Simulation summary

| crystal | space group | case | method | remark | result |
|---|---|---|---|---|---|
| Pb2ZnSe3 | Cc | - | GGA-PBEsol | doubtful | average high-frequency dielectric constant 12.09; direction-averaged n(0) 3.477 |
| MgCdZnWO6 | R3 | - | PBEsol+U | - | average high-frequency dielectric constant 5.076; direction-averaged n(0) 2.253; double refraction (ne − no) -0.037 |
| Sr2ZnCdO2Se2 | Cm | - | r²SCAN+D3(BJ) | - | average high-frequency dielectric constant 4.662; direction-averaged n(0) 2.159 |
| trigonal silver dicyanamide (AgC2N3) | - | under uniaxial strain of +3% in the [1-100] direction | GGA-PBEsol | - | average high-frequency dielectric constant 3.940; direction-averaged n(0) 1.985 |
| TlGa3O4Cl4 | Fmm2 | - | r²SCAN+D4 | - | average high-frequency dielectric constant 3.727; direction-averaged n(0) 1.931 |
| VBiO5 | C2/c | +1.5% (001) biaxial strain, out-of-plane dimension fixed | r²SCAN | doubtful | average high-frequency dielectric constant 4.592; direction-averaged n(0) 2.143 |
| magnesium boron nitride | P4/mmm | - | r²SCAN | doubtful | average high-frequency dielectric constant 4.652; direction-averaged n(0) 2.157 |
| Ba2OsH6 | Fm-3m | - | r²SCAN | - | average high-frequency dielectric constant 4.150; direction-averaged n(0) 2.037; double refraction (ne − no) 0.000 |